Simulation summary

Q: What does DFT-PBEsol give for hexagonal Ti3Al3C5 (space group P63/mmc) (biaxial ε∥ = -1%, (0001) plane)?
A: The atomic volume is 10.4 A^3/atom.